Calculated properties

Task: estimate the PET-OMat-S (machine-learned potential) result for rhombohedral PtCu<sub>2</sub>Al (R3m).
Answer: lowest optical phonon frequency at Γ (imaginary shown as negative) 46.20 cm-1

Task: estimate the DFT (PBEsol) result for orthorhombic RuWO<sub>5</sub> (Amm2).
Answer: atomic volume 13 Å³ per atom

Task: estimate the GFN1-xTB (tight binding) result for orthorhombic AlB<sub>5</sub>N<sub>6</sub> (Amm2) (at 4 GPa).
Answer: atomic volume 9 Å³ per atom

Q: What does r2SCAN meta-GGA give for rhombohedral Pb<sub>2</sub>TiSnO<sub>6</sub> (R3m) (remark: doubtful: it includes the strain energy of another functional's geometry)?
A: The E<sub>form</sub> is -2.1 eV per atom.

Q: What does DFT (PBEsol) give for SrAl2ZrO6 (P4/mmm) (at 6 GPa)?
A: The effective mass of electrons is 0.58 m_0.

Q: What does PET-MAD-S 1.6+D3(BJ) (machine-learned potential) give for trigonal CdZn<sub>3</sub>S<sub>4</sub> (P3m1) (+0.75% isotropic strain within the (10-10) plane)?
A: The ΔE vs. the undeformed cell is 0.914 meV per atom and the mean in-plane stress σ<sub>∥</sub> (positive = tensile) is 0.922 GPa.

Q: What does DFT (PBE) give for CoCuAl2 (P4/mmm)?
A: The average DOS within approximately ±0.2 eV of the Fermi level is 0.408 states/eV per atom, the mean Fermi speed is 5.254 10⁵ m/s, the spin polarization near the Fermi level is 2.05 % and the max. atomic spin moment m<sub>s</sub> is 0.483 Bohr magnetons.

Task: estimate the DFT (PBEsol) result for tetragonal Sr<sub>2</sub>CuCrO<sub>4</sub> (P4/mmm) (remark: not the ground state).
Answer: average DOS within approximately ±0.2 eV of the Fermi level 0.357 states/eV per atom, spin polarization near the Fermi level 66.11 % and max. atomic spin moment m<sub>s</sub> 3.112 Bohr magnetons

Task: estimate the DFT-LDA result for hexagonal ScB<sub>5</sub>N<sub>6</sub> (P-6m2) (remark: doubtful).
Answer: average DOS within approximately ±0.4 eV of the Fermi level 0.155 states/eV per atom

Q: What does revTPSS give for tetragonal RhCu<sub>2</sub>Al (P4/mmm)?
A: The average DOS within approximately ±0.2 eV of the Fermi level is 0.242 states/eV per atom and the mean Fermi speed is 6.487 10⁵ m/s.

Task: estimate the r2SCAN meta-GGA result for Rb3LiO2 (Pn-3m).
Answer: E<sub>form</sub> -1.0 eV per atom

Task: estimate the DFT-LDA result for rhombohedral Mg<sub>2</sub>ZrGeO<sub>6</sub> (R3) (remark: doubtful: it includes the strain energy of another functional's geometry).
Answer: E<sub>form</sub> -2.9 eV per atom